DFT results

Calculations on the reaction O-H* + ReF6 → O-ReF5* + HF (first ligand exchange) on SiO<sub>2</sub>(101) surface (α-cristobalite) bearing 4.9 OH/nm² as single silanols (1.63 nm² surface cell) with RPBE//r2SCAN+rVV10 (remark: not checked against measurements) yield an adsorption energy prior to reaction, negative for binding of 0.23 eV, a reaction energy from separated reactants to separated products of 0.01 eV, an energy of reaction from isolated reactants to isolated products, at the best site identified of -0.07 eV, an energy of the adsorbed products relative to the separated reactants, before desorption of 0.69 eV and an energy needed to release the adsorbed product into the gas phase of -0.68 eV.
Calculations on the reaction GaCl3(g) + H* → GaCl2* + HCl(g) (exchange with a surface group; the two bonds swap partners) at a surface Ge atom on H-passivated Ge(111) (1.25 nm² surface cell) with ωB97M-V//r2SCAN+rVV10 (remark: not checked against measurements) yield an adsorption energy prior to reaction, negative for binding of -0.61 eV, a reaction energy from separated reactants to separated products of 0.03 eV, an energy of the adsorbed products relative to the separated reactants, before desorption of -0.27 eV and an energy needed to release the adsorbed product into the gas phase of 0.29 eV.
With ωB97M-V//r2SCAN+rVV10, we obtain for the reaction Ti(NMe2)4 → Ti(NMe2)3* + NMe2* (dissociative adsorption) on pristine InP(110) surface (1.47 nm² surface cell) (remark: not checked against measurements) an adsorption energy prior to reaction, negative for binding of -1.70 eV and an energy of reaction, from isolated reactants to product of -1.18 eV.
With r2SCAN+rVV10, we obtain for the etch step CH3Cl(g) → CH3 (on 1 Ru) + Cl (on 1 Ru) (CH3Cl breaking its C-Cl bond) on pristine RuO<sub>2</sub>(110) surface (1.18 nm² surface cell) (remark: not checked against measurements; r2SCAN+rVV10's magnetism here may be an artefact) a pre-reaction adsorption energy, negative for a bound state of -1.11 eV and a reaction energy referenced to the separated reactants of -1.00 eV.